First-principles data

At the ωB97X-D3(BJ) level, the reactant complex (RC) of V(N(CH3)2)4 + HCOOH → V(N(CH3)2)3(HCOO) + HN(CH3)2, a gas-phase protolysis (2S+1 = 2) shows a H–N distance (bond formed in the reaction) of 1.64 angstrom and a H-N Mayer bond order (bond formed by the reaction) of 0.15.

At the ωB97X-D3(BJ) level, the product complex of the gas-phase protolysis Ir(Me-amd)(CO)2 + HCOOH → Ir(HCOO)(CO)2 + HMe-amd (singlet; HMe-amd: N,N'-dimethylacetamidine, Me-amd: N,N'-dimethylacetamidinate) shows a H–N distance (bond formed in the reaction) of 1.02 angstrom and a H-N Mayer bond order (bond formed by the reaction) of 0.91.

At the ωB97X-D3(BJ) level, the product complex of the gas-phase protolysis Mo(N(CH3)2)4 + HCOOH → Mo(N(CH3)2)3(HCOO) + HN(CH3)2 (singlet) shows a H–N distance (bond formed in the reaction) of 1.02 angstrom and a H-N Mayer bond order (bond formed by the reaction) of 0.93.